Computed values

compound & method & remark & ΔE_r (each adsorbed species calculated separately) [eV] \\
\hline
the reaction RhO(Cp)* → RhO* + (Cp)* on Rh(100) & RPBE//rev-vdW-DF2 & this method puts whole depositions too far uphill; a bond is so stretched that an adsorbate may be little more than its pieces & -0.24 \\
*CH2CH + *O → *C2H2 + *OH on Ir(100) & RPBE//rev-vdW-DF2 & not checked against measurements & -0.81 \\
the reaction AlClF* → AlCl* + F* on Al-terminated NiAl(100) & RPBE//rev-vdW-DF2 & this method puts whole depositions too far uphill & -0.56 \\